Compound & Symmetry & Case & Theory & Remark & E_surf [J m-2] & measured \\
\hline
rock-salt silver(I) chloride & - & (001) surface, film thickness 8.4 Å & GGA-PBEsol & - & 0.28 & - \\
SrMg2N2 & P-3m1 & (11-20) surface, 5.5 Å film & GGA-PBEsol & doubtful: it includes the strain energy of another functional's geometry & 1.67 & - \\
dhcp Al & P63/mmc & (0001) surface, 16.5 Å film & DFT-LDA & - & 0.97 & Al (Fm-3m): mean surface energy = 0.98 J/m² (solid-vapor surface) \\
FeB-type TiSi & Pnma & (100) surface, 16.3 Å film & GGA-PBE & - & 2.34 & - \\
GaNbO4 & Cmmm & (010) surface, 6.7 Å film & GGA-PBEsol & - & 0.22 & - \\
zinc metasilicate & C2/m & (100) surface, film thickness 17.8 Å & PBE+U & doubtful: it includes the strain energy of another functional's geometry & 1.90 & - \\
ThCr2Si2-type BaZn₂P₂ & - & (100) surface, film thickness 5.9 Å & r²SCAN & - & 0.98 & - \\
Ti2TaMo3 & Cmmm & (010) surface, 4.6 Å film & EAM (force field) & - & 1.88 & - \\
CoAuIn₂Al₂ & R-3m & (11-20) surface, film thickness 6.3 Å & PET-OMat-S (machine-learned potential) & - & 0.96 & - \\
CuTlSe2 & I-42d & (110) surface, 4.1 Å film & PBE+D3(BJ) & doubtful: it includes the strain energy of another functional's geometry & 0.43 & - \\
fcc cadmium metal & - & (001) surface, film thickness 6.8 Å & SevenNet-0 (machine-learned potential) & - & 0.37 & Cd (phase not stated): mean surface energy = 0.67 J/m² (573 K) \\
YCo₂B₂ & I4/mmm & (101) surface, film thickness 13.3 Å & GGA-PBEsol & doubtful: it includes the strain energy of another functional's geometry & 2.74 & - \\